{"compound": "CaIMgSb", "system": "2D sheet", "method": "PBEsol", "valence band maximum below the vacuum level [eV]": 5.21}